Computed values

r2SCAN+rVV10 gives K7O2BrCl2 (I4/mmm) a theoretical band gap of 1.23 eV.
r2SCAN+U+rVV10 gives Cs2WSCl5 (I4mm) a theoretical band gap of 1.98 eV.